Computed values

Formula; Space group; System; Method; Remark; Mean electron mass [electron masses]; observed
Na2GeSe3; P21/c; -; r2SCAN+rVV10, without spin-orbit coupling, over all directions; -; 0.45; -
CsPrMgTe3; Cmcm; -; r2SCAN+rVV10; -; 0.56; -
ZnBeS2; Pmn21; -; r2SCAN, without spin-orbit coupling, over all directions; -; 0.41; -
ZnBe2S3; Cc; -; r2SCAN, without spin-orbit coupling, over all directions; -; 0.50; -
Na2BeSiSe4; I-4; -; r2SCAN, without spin-orbit coupling, over all directions; -; 0.54; -
BeGeN2; Pmc21; -; HSE06 with spin-orbit coupling where it matters, over all directions; -; 0.31; -
w-BN; P63mc; -; r2SCAN; -; 0.41; -
Zn4Sb2O9; P-3c1; carriers: electrons; HSE06 with spin-orbit coupling where it matters, over all directions; -; 0.26; -
CuBe2AlS4; Pmn21; -; r2SCAN, without spin-orbit coupling, over all directions; -; 0.62; -
Na2SrGeS4; I-42m; -; r2SCAN, without spin-orbit coupling, over all directions; -; 0.56; -
HfGe2O6; C2/c; -; r2SCAN+rVV10, without spin-orbit coupling, over all directions; -; 0.54; -
CaMg5Ni2O8; I4/mmm; -; r2SCAN+U+rVV10, without spin-orbit coupling, over all directions; -; 1.58; -
monoclinic YBO3; -; carriers: electrons; HSE06 with spin-orbit coupling where it matters, over all directions; -; 1.77; -
NaLi5MgTe4; R3m; -; r2SCAN, over all directions; -; 0.43; -
LiGaSe2; Pna21; -; r2SCAN+rVV10, without spin-orbit coupling, over all directions; -; 0.31; -
BaSi4O9; Ama2; carriers: electrons; HSE06 with spin-orbit coupling where it matters, over all directions; -; 0.50; -
CaCu2O2; I41/amd; -; r2SCAN, without spin-orbit coupling, over all directions; -; 0.27; -
CaMg7Ni2O10; C2/m; -; r2SCAN+U+rVV10, without spin-orbit coupling, over all directions; -; 2.77; -
Li2HgCl4; Cmmm; -; r2SCAN+rVV10; -; 0.44; -
Al2Ge2TeO10; P42/mnm; -; r2SCAN+rVV10; -; 0.40; -
cubic Sc2O3; Ia-3; -; r2SCAN+rVV10; -; 1.15; -
Mg6Zn7InTe7Se7; R3; carriers: electrons; HSE06 without spin-orbit coupling, over all directions; -; 0.42; -
Ga3AlN4; Cmc21; -; r2SCAN, without spin-orbit coupling, over all directions; -; 0.24; -
9R-SiC; -; -; r2SCAN; -; 0.37; SiC (phase not stated): electron mass = 0.6 m_e (mean value)
PbSnO3; R-3; -; HSE06 with spin-orbit coupling where it matters, over all directions; -; 1.29; -
SrNb6O16; Amm2; -; HSE06 with spin-orbit coupling where it matters, over all directions; -; 0.79; -
Sr4Sm4Ga3AlO16; P-1; -; r2SCAN, over all directions; -; 0.69; -
RbAcS2; R-3m; -; r2SCAN+rVV10, without spin-orbit coupling, over all directions; -; 0.59; -
Ag20Bi3RuF32; I-4; -; r2SCAN, without spin-orbit coupling, over all directions; or more; 50.00; -
La6XeO12; R-3; -; r2SCAN+rVV10; -; 1.76; -
Mg10Ni5Sc4O21; C2/m; -; r2SCAN, without spin-orbit coupling, over all directions; or more; 50.00; -
Cd(ClO4)2; Pa-3; carriers: electrons; HSE06 with spin-orbit coupling where it matters, over all directions; -; 0.49; -